Li8GeO6 [P63cm] | r2SCAN | Li RMS displacement per axis at 0 K 0.079 Å | Ge RMS displacement per axis at 0 K 0.036 Å | O RMS displacement per axis at 0 K 0.056 Å
orthorhombic FePV [Pnma] | r2SCAN | V RMS displacement per axis at 0 K 0.040 Å | Fe RMS displacement per axis at 0 K 0.035 Å | P RMS displacement per axis at 0 K 0.041 Å
triclinic O₇P₂Ru [P1̄] | r2SCAN | Ru RMS displacement per axis at 0 K 0.031 Å | P RMS displacement per axis at 0 K 0.039 Å | O RMS displacement per axis at 0 K 0.057 Å
tetragonal Si₂W [I4/mmm] | r2SCAN | W RMS displacement per axis at 0 K 0.024 Å | Si RMS displacement per axis at 0 K 0.044 Å